Simulation summary

## InAu₂AsTe₄ (P1)
GGA-PBEsol results
remark: doubtful: the gap is so narrow that the bands may be inverted
hole effective mass mh* harmonically averaged over directions: 0.331 m0

## Sn₂PbGeSe₈ (P2/m), +1.5% [100]/[010] shear strain
rVV10 results
mean NN distance: 2.797 Å
shortest Sn nearest-neighbour distance: 2.778 Å
maximum first-shell bond length around tin: 2.875 Å